DFT results

CsCuCdTe2 (Cmme); AK13; mean electronic relative permittivity: 4.832; long-wavelength refractive index (mean over directions): 2.198